DFT results

| formula | symmetry | case | functional | remark | surface formation energy [J/m²] | experiment |
|---|---|---|---|---|---|---|
| yttrium scandium indium nitride YScInN3 | Imm2 | (0 1 0)-oriented surface, 4.7-Å-thick slab | MACE-MPA-0 (machine-learned potential) | - | 0.91 | - |
| hafnium nickel silicide HfNi2Si2 | I4/mmm | (1 0 0)-oriented surface, 7.5-Å-thick slab | SevenNet-l3i5 (machine-learned potential) | - | 1.68 | - |
| Cd2PI(11-20) surface | P3m1 | 6.5-Å-thick slab | PET-OMAD-S+D3(BJ) (machine-learned potential) | - | 0.49 | - |
| HgGeSe2 | Pmn21 | (100) surface, 7.8 Å film | DFT (r2SCAN) | doubtful: it includes the strain energy of another functional's geometry | 0.29 | - |
| tantalum niobium carbide TaNb2C3 | Immm | (0 1 0)-oriented surface, 4.5-Å-thick slab | DFT (r2SCAN) | doubtful: it includes the strain energy of another functional's geometry | 1.71 | - |
| Hf2N2O(1 0 1) surface | I4/mmm | 11.2-Å-thick slab | TPSS | doubtful: it includes the strain energy of another functional's geometry | 1.07 | - |
| lautite (CuAsS) | - | (0 1 0)-oriented surface, 3.8-Å-thick slab | DFT-PBEsol | - | 0.45 | - |
| molybdenum germanide MoGe | P2_13 | (0 0 1)-oriented surface, 7.5-Å-thick slab | MACE-MPA-0 (machine-learned potential) | - | 1.64 | - |
| cobalt nickel silicide CoNiSi2 | Pmn2_1 | (1 0 0)-oriented surface, 9.5-Å-thick slab | PET-OMAD-S (machine-learned potential) | - | 2.30 | - |
| Cd5STe4(11-20) surface | R3m | 4.6-Å-thick slab | PBE+D3 | doubtful: it includes the strain energy of another functional's geometry | 0.29 | - |
| Mg3Zn2O5 | Immm | (001) surface, 15.1 Å film | PBEsol+D3(BJ)+U | doubtful: it includes the strain energy of another functional's geometry | 2.39 | - |
| tungsten molybdenum silicide WMo2Si6 | C222 | (0 0 1)-oriented surface, 19.7-Å-thick slab | PW91 | doubtful: it includes the strain energy of another functional's geometry | 1.89 | - |
| Li-Mg-Pb compound Li2MgPb | P6_3/mmc | (0001)-oriented surface, 4.3-Å-thick slab | r2SCAN+D3(BJ) | doubtful: it includes the strain energy of another functional's geometry | 0.51 | - |
| Li-Ga compound Li3Ga2 | R-3m | (0001)-oriented surface, 13.8-Å-thick slab | PET-OMAD-S (machine-learned potential) | - | 1.77 | - |
| LaSbO4(0 1 0) surface | Pbcn | 6.5-Å-thick slab | DFT-PBEsol | - | 0.96 | - |
| gallium aluminum indium nitride Ga3AlIn2N6 | P31m | (10-10)-oriented surface, 9.9-Å-thick slab | optB88-vdW | doubtful: it includes the strain energy of another functional's geometry | 1.69 | - |
| Cu(1 1 1) surface | - | 16.8-Å-thick slab | DFT-PBE | - | 1.25 | Cu (fcc, Fm-3m): mean surface energy = 1.7 J/m² |
| cadmium mercury telluride CdHgTe2 | P3m1 | (11-20)-oriented surface, 4.6-Å-thick slab | rSCAN | doubtful: it includes the strain energy of another functional's geometry | 0.15 | - |
| D019 MoCo3 | P63/mmc | (10-10) surface, 4.4 Å film | EAM (force field) | - | 1.92 | - |
| iron nickel arsenide FeNiAs4 | R-3m | (11-20)-oriented surface, 6.1-Å-thick slab | DFT (LDA) | doubtful: it includes the strain energy of another functional's geometry | 0.91 | - |
| B2 CoAl(1 1 0) surface | Pm-3m | 12.0-Å-thick slab | DFT-PBEsol | - | 2.41 | - |
| MnFeNi | P3m1 | (11-20) surface, 6.1 Å film | MACE-MPA-0 (machine-learned potential) | - | 2.49 | - |
| tantalum silicide TaSi2 | I4/mmm | (0 0 1)-oriented surface, 16.3-Å-thick slab | DFT (r2SCAN) | doubtful: it includes the strain energy of another functional's geometry | 1.95 | - |
| indium gallium aluminum arsenide InGaAlAs3 | P3m1 | (11-20)-oriented surface, 8.3-Å-thick slab | DFT-PBE | - | 0.51 | - |